At the PBEsol level, S substituting for Ni at the coincidence interface of Si-terminated NiSi2(111) with Ti-terminated TiN(111) (1 solute per 0.88 nm², 7:12 surface unit cell match, twist angle 10.9°, TiN strain -2.8% and -2.8%) (remark: not checked against measurements; an idealized interface, with no sites tried inside the TiN; the solute relaxes over 1 Å off that site) shows a segregation energy from a substitutional site in bulk NiSi2 (negative if bound) (most stable site) of -2.55 eV. At the r2SCAN level, Al on the Si site at the Σ11 (113)[1-10] symmetric tilt grain boundary in fluorite NiSi2 (substitutional at a Si site 1.3 Å from the GB plane, one solute per 0.72 nm²) (remark: not checked against measurements) shows a segregation energy from a substitutional site in bulk NiSi2 (negative if bound) of 0.28 eV.